B2 RhBe(210) surface / DFT-PBEsol / surface energy: 2.76 J/m2
triclinic SrMgMn(PO$_{4}$)$_{2}$ (space group #2) / harmonic phonons (r2SCAN+U, with PBEsol+U's Born charges) / lowest optical phonon at Γ (negative if imaginary) by r2SCAN+U: 54 cm⁻¹ / mean phonon frequency by r2SCAN+U: 454 cm⁻¹ / zero-point energy by r2SCAN+U: 84.4 meV per atom / top of the phonon spectrum by r2SCAN+U: 1162 cm⁻¹ / harmonic heat capacity per volume at 298 K by r2SCAN+U: 2.335 MJ/(m³·K)
monoclinic PbLa$_{2}$Te$_{4}$(100) surface (space group #12) / r2SCAN+rVV10 / surface energy: 0.26 J/m2
orthorhombic LiMg$_{3}$Hg (space group #63) / DFT (r2SCAN) / shear modulus: 31 GPa / Young's modulus: 76 GPa
HgGaAlSe4 (space group I-4), temperature: 300, mass of: Hg, mass: 112.4 / Boltzmann equation in r2SCAN+rVV10, with Hg's mass set to 112.4 / mean lattice thermal conductivity at 300 K by the Boltzmann equation in r2SCAN, with one element's mass changed: 2.81 W/(m K) / lattice thermal conductivity in its best direction at 300 K by the Boltzmann equation in r2SCAN, with one element's mass changed: 2.85 W/(m K) / lattice thermal conductivity in its worst direction at 300 K by the Boltzmann equation in r2SCAN, with one element's mass changed: 2.73 W/(m K) / ratio of the best direction's lattice thermal conductivity to the worst's at 300 K by the Boltzmann equation in r2SCAN, with one element's mass changed: 1.04 / mean lattice thermal conductivity with one isotope of each element at 300 K by the Boltzmann equation in r2SCAN, with one element's mass changed: 2.84 W/(m K) / mean width of the phonons, as a share of their frequency, at 300 K by the Boltzmann equation in r2SCAN, with one element's mass changed: 1.60 %
monoclinic Na$_{2}$FeF$_{5}$ (space group #15) / Meep, on r2SCAN+U with the gap of HSE06 / wire-grid extinction ratio at 193 nm: 8.5 dB / wire-grid transmittance at 193 nm: 53 %
orthorhombic Pr$_{3}$Rh$_{2}$Sn$_{7}$ (space group #65) / DFT (r2SCAN) / bulk modulus: 81 GPa
orthorhombic CaUPt$_{2}$Ge$_{2}$(021) surface (space group #31) / DFT (r2SCAN) / surface energy: 1.24 J/m2
Sc3Fe7B2 (space group R-3m) / DFT (r2SCAN) / density: 5.96 g/cm³ / energy above competing phases: 49 meV/atom / cohesive energy: 5.02 eV/atom / states at Fermi level: 0.37 per eV per atom
tetragonal Sr$_{3}$Ga$_{2}$O$_{6}$(001) surface (space group #139) / DFT (r2SCAN) / ionization energy: 4.27 eV
cubic TiV$_{6}$Ge(321) surface (space group #200) / DFT (r2SCAN) / surface energy: 2.53 J/m2
tetragonal Cs$_{2}$IrOCl$_{5}$ (space group #107) / DFT (r2SCAN) / shear modulus: 7 GPa / Young's modulus: 17 GPa
tetragonal Hf$_{5}$ZnSb$_{2}$ (space group #140) / DFT (r2SCAN) / density: 12.12 g/cm³ / energy above competing phases: -2 meV/atom / cohesive energy: 5.30 eV/atom / states at Fermi level: 0.53 per eV per atom
monoclinic TlAgCdTe$_{3}$ (space group #8) / Boltzmann equation in r2SCAN+rVV10 / share of the lattice thermal conductivity that is tunnelling between modes at 300 K by the Boltzmann equation in r2SCAN: 5.43 % / mean width of the phonons, as a share of their frequency, at 300 K by the Boltzmann equation in r2SCAN: 4.40 %
tetragonal Cd$_{2}$SnSe$_{4}$(101) surface (space group #82) / r2SCAN+rVV10 (remark: may be polar) / surface energy: 0.69 J/m2
Cd2TeS (space group P-4m2) / hybrid DFT (HSE06) / calculated band gap: 1.38 eV
monoclinic SrSe$_{3}$ (space group #7) / HSE06 with spin-orbit coupling, on the junction's k-mesh / calculated band gap of the junction's crystal, with spin-orbit coupling: 1.28 eV
hexagonal Ti$_{3}$Al (space group #194) / DFT (r2SCAN) / ratio of the second-greatest to the greatest of the three principal plasma energies: 0.54 / share of sunlight that a flat surface absorbs: 41 % / transmittance of daylight through a film 200 nm thick: 0.00 % / plasmonic quality −ε1/ε2 at 555 nm: 0.06 / reflectance at 555 nm: 56 % / contrast of the reflectance between polarisations at 555 nm: 3 points
tetragonal MgAl$_{2}$GeN$_{4}$ (space group #121), element: Mg / DFT-PBEsol / mean shielding of ²⁵Mg: 452.3 ppm / spread of ²⁵Mg's shielding between its sites: 0 ppm
cubic RhCd$_{2}$Pb (space group #225) / DFT (r2SCAN) / energy of formation: 0.17 eV/atom
cubic TiW$_{3}$N$_{4}$ (space group #221) / DFT (r2SCAN) / volume: 10.0 Å³/atom
BaCaSn (space group Pnma) / G0W0 with the Wannier-Mott model (from r2SCAN) (remark: with the binding by the Wannier-Mott model) / calculated optical gap by G0W0 and the Bethe-Salpeter equation: 0.69 eV / energy of the lowest direct exciton by G0W0 and the Bethe-Salpeter equation: 0.75 eV
trigonal La$_{4}$Sn$_{2}$I$_{3}$ (space group #164) / r2SCAN+rVV10 / bulk modulus: 28 GPa
monoclinic NaMgScMoO$_{6}$ (space group #4) / r2SCAN, at 0 K, by one route / spontaneous polarisation: 24.7 μC/cm²
HoNi2Si3 (space group I4/mmm) / r2SCAN, for the best-conducting or the mean polarisation (remark: above a zero of ε1 at 1.53 eV that is too damped to count) / energy of the lowest plasmon for the best-conducting or the mean polarisation: 17.98 eV
rhombohedral MgZnTeS (space group #160) / r2SCAN+rVV10 / lattice thermal conductivity along a at 300 K by the Boltzmann equation in r2SCAN: 17.49 W/(m K) / lattice thermal conductivity along b at 300 K by the Boltzmann equation in r2SCAN: 17.49 W/(m K) / lattice thermal conductivity along c at 300 K by the Boltzmann equation in r2SCAN: 11.50 W/(m K) / free path beyond which half of the heat is carried at 300 K by the Boltzmann equation in r2SCAN: 88.9 nm / mean lattice thermal conductivity with one isotope of each element at 300 K by the Boltzmann equation in r2SCAN: 16.33 W/(m K) / share of the heat-carrying phonons' scattering that is by four-phonon collisions at 300 K by the Boltzmann equation in r2SCAN: 15.0 %
tetragonal CaGaN (space group #129) / r2SCAN with the coupling to phonons / Sommerfeld coefficient γ in r2SCAN: 1.27 mJ/(mol K²)
tetragonal MgAlSn (space group #139) / DFT (r2SCAN) / density: 4.28 g/cm³ / energy above competing phases: 163 meV/atom / cohesive energy: 2.82 eV/atom / states at Fermi level: 0.36 per eV per atom
hexagonal LaIrSn (space group #189) / DFT (r2SCAN) / density: 10.80 g/cm³ / energy above competing phases: -57 meV/atom / cohesive energy: 5.66 eV/atom / states at Fermi level: 0.70 per eV per atom
orthorhombic GeH$_{3}$Cl (space group #36) / the Bethe-Salpeter equation for an X-ray absorption spectrum (on r2SCAN's bands) / cross-section at the first peak of the Cl K edge by the Bethe-Salpeter equation: 0.22 Mb
1T-LiTiSe$_{2}$ (space group #164) / r2SCAN+rVV10 / shear modulus: 41 GPa / Young's modulus: 100 GPa
hexagonal CdSe(10$\bar{1}$3) surface (space group #180) / r2SCAN+rVV10 / surface energy: 0.52 J/m2